First-principles data

compound & symmetry & method & remark & ΔE$_f$ [eV atom⁻¹] \\
\hline
In$_3$As$_2$Sb & No. 36 & DFT-PBEsol & - & -0.13 \\
TaRh$_2$Al & No. 225 & RPA@PBEsol & doubtful: it includes the strain energy of another functional's geometry & -0.68 \\
MoIr$_5$ & No. 65 & DFT-PBEsol & - & -0.21 \\
AuInTe$_4$ & No. 12 & DFT-r2SCAN & - & -0.16 \\
BaNa$_2$Mg & No. 225 & LDA+SOC & - & 0.06 \\
La2AsS & P4/mmm & DFT-r2SCAN & - & -2.18 \\
Ti$_2$NiPd$_5$ & No. 139 & DFT-PBEsol & - & -0.62 \\
Ca3In6BiSb2 & C2/m & PET-OMat-S (machine-learned potential) & - & -0.43 \\
CaMgTe$_2$ & No. 166 & PBEsol+D3(BJ) & doubtful: it includes the strain energy of another functional's geometry & -1.27 \\
Ba$_2$AuAs & No. 225 & DFT-PBEsol & - & -0.95 \\
ZrTa$_3$Si$_3$GeTe$_4$ & No. 8 & HSE06+D3(BJ) & - & -0.60 \\
NbNi$_6$Sn & No. 123 & DFT-r2SCAN & - & -0.20 \\
AsP$_5$ & No. 8 & rVV10 & - & 0.03 \\
ZrAu & No. 129 & TM & - & -0.53 \\
Pb$_2$ZnSe$_2$Te & No. 164 & DFT-r2SCAN & - & -0.49 \\
FeCuAl & No. 129 & SCAN & doubtful: it includes the strain energy of another functional's geometry & -0.29 \\
NbCr$_7$ & No. 139 & PET-OMat-S (machine-learned potential) & - & 0.07 \\
Ti$_3$InO & No. 65 & DFT-PBEsol & - & -1.21 \\
KLi$_2$F$_3$ & No. 139 & RPA@r2SCAN & - & -3.07 \\
Cu$_2$ZnGeSeSTe$_2$ & No. 8 & DFT-r2SCAN & - & -0.33 \\
Ba$_2$CaAu & No. 38 & DFT-PBEsol & - & -0.31 \\
HfCuGaAl & Pmmm & PET-OMAD-S (machine-learned potential) & - & -0.39 \\
Hf4TeSe3 & I4mm & rVV10 & - & -0.87 \\
NaSr$_2$InBr$_6$ & No. 146 & PBEsol+D3 & doubtful: it includes the strain energy of another functional's geometry & -1.91 \\